{"formula": "rhombohedral Cd₂ZrTiO₆", "sg": "#146", "xc": "DFT-PBEsol", "static relative permittivity": 29.5}
{"formula": "monoclinic SnPtS₄", "sg": "#10", "xc": "PBE+D3(BJ)", "remark": "doubtful", "static relative permittivity": 17.1}
{"formula": "Ge4SnSiN8", "sg": "R3m", "xc": "DFT-PBE", "static relative permittivity": 17.7}
{"formula": "monoclinic LuYO₃", "sg": "#8", "xc": "DFT-PBEsol", "static relative permittivity": 21.7}
{"formula": "rhombohedral ScIn₃O₆", "sg": "#146", "xc": "DFT-PBEsol", "static relative permittivity": 14.4}
{"formula": "cubic Sr₂HfGeO₆", "sg": "#225", "xc": "DFT-PBEsol", "static relative permittivity": 28.2}
{"formula": "tetragonal Zr₂Co₂BiSb", "sg": "#115", "xc": "DFT-PBE", "remark": "doubtful", "static relative permittivity": 29.2}
{"formula": "cubic ordered Cs₀.₇₅Rb₀.₂₅F", "sg": "#221", "xc": "DFT-r2SCAN", "static relative permittivity": 9.8}
{"formula": "monoclinic ZrSi₂GeO₈", "sg": "#10", "xc": "DFT-PBEsol", "static relative permittivity": 18.4}
{"formula": "ScAl2BiO6", "sg": "R3", "xc": "DFT-PBEsol", "static relative permittivity": 27.8}
{"formula": "monoclinic zirconium chloride (ZrCl₄)", "sg": "#13", "xc": "PBE+D3(BJ)", "static relative permittivity": 6.1}
{"formula": "trigonal ordered Ga₀.₅Al₀.₅N", "sg": "#156", "xc": "r2SCAN+D3(BJ)", "static relative permittivity": 8.8}
{"formula": "monoclinic Ti₂GeSiO₈", "sg": "#5", "xc": "DFT-PBEsol", "static relative permittivity": 5.2}
{"formula": "rhombohedral SnZnTe₂", "sg": "#160", "xc": "PBE+D3(BJ)", "remark": "doubtful", "static relative permittivity": 17.5}
{"formula": "CuAu-I Al₀.₅Ga₀.₅As", "xc": "DFT-PBE", "remark": "doubtful", "static relative permittivity": 14.2}
{"formula": "cubic CaRh₂O₄", "sg": "#227", "xc": "DFT-PBE", "static relative permittivity": 11.3}
{"formula": "trigonal lanthanum lutetium oxide (LaLuO₃)", "sg": "#156", "measured": "LaLuO3 (perovskite, Pnma): static permittivity 22 (single crystal)", "xc": "DFT-PBE", "static relative permittivity": 23.6}
{"formula": "monoclinic Cu₂InAlO₄", "sg": "#12", "xc": "DFT-PBEsol", "remark": "doubtful", "static relative permittivity": 9.2}
{"formula": "monoclinic Sc₂TiSiO₇", "sg": "#8", "xc": "DFT-PBEsol", "static relative permittivity": 12.2}
{"formula": "tetragonal Ag₂AlGaTe₄", "sg": "#82", "xc": "DFT-PBE", "remark": "doubtful", "static relative permittivity": 12.9}
{"formula": "cubic Li₄Zn₄As₃P", "sg": "#215", "xc": "DFT-r2SCAN", "static relative permittivity": 15.5}
{"formula": "GaAl4P5", "sg": "Imm2", "xc": "DFT-PBEsol", "static relative permittivity": 10.9}
{"formula": "Ca3Ag3P2As", "sg": "P-62m", "xc": "DFT-PBEsol", "remark": "doubtful", "static relative permittivity": 31.4}
{"formula": "orthorhombic In₂VPO₈", "sg": "#38", "xc": "DFT-PBEsol", "static relative permittivity": 9.2}